| compound | space group | theory | result |
|---|---|---|---|
| K$_3$VO(CO$_3$)(O$_2$)$_2$ | Cm | r2SCAN | electron effective mass along a direction 13° from [001] 11 m_e; conduction-band effective mass along b 16 m_e; electron effective mass m* along a direction tilted 13° from the reciprocal axis a* 27 m_e |
| Tl3TaSe2S2 | Fmm2 | r²SCAN+rVV10 | conduction-band effective mass along b 0.49 m_e; electron effective mass along c 0.97 m_e; m$_e$*[100] 3.0 m_e |
| wadeite-type Rb$_2$HfSi$_3$O$_9$ | - | r2SCAN | effective mass of electrons in the (001) plane 0.48 m_e; electron effective mass along c 0.43 m_e |
| Li4CrSnO6 | C2 | r²SCAN+U | electron effective mass along [101] 5.7 m_e; conduction-band effective mass along b 26 m_e; electron effective mass along [10$\bar{1}$] 37 m_e |
| K$_2$YPuTe$_4$ | P2/m | r²SCAN+rVV10 | effective mass of electrons at an angle of 19° to [101] 15 m_e; conduction-band effective mass along b 21 m_e |
| MnSnO$_3$ | C2/c | r²SCAN+U | m$_e$* at 6° from a 0.36 m_e; electron effective mass perpendicular to that direction 0.33 m_e |
| BiVO$_3$F | P2$_1$/c | r²SCAN+U | electron effective mass along a direction 2° from [001] 4.7 m_e; electron effective mass m* along a direction tilted 2° from the reciprocal axis a* 6.5 m_e; conduction-band effective mass along b 8.0 m_e |
| C11H11ClNO5Re | Pc | r²SCAN+rVV10 | electron effective mass along a direction 5° from [001] 1.7 m_e; conduction-band effective mass along b 3.2 m_e; electron effective mass m* along a direction tilted 5° from the reciprocal axis a* 11 m_e |
| EuBi(PO$_4$)$_2$ | I$\bar{4}$m2 | r2SCAN | electron effective mass along c 15 m_e |
| ordered Rb₀.₅K₂.₅OCl | Amm2, #38 | r²SCAN+rVV10 | conduction-band effective mass along b 0.42 m_e; electron effective mass along c 0.43 m_e; m$_e$*[100] 0.46 m_e |
| La$_7$CoBr$_{12}$ | R$\bar{3}$ | r²SCAN+rVV10 | effective mass of electrons in the (001) plane 5.0 m_e; electron effective mass along c 6.3 m_e |
| Tl$_2$IrF$_6$ | P$\bar{3}$m1 | r2SCAN | effective mass of electrons in the (001) plane 35 m_e |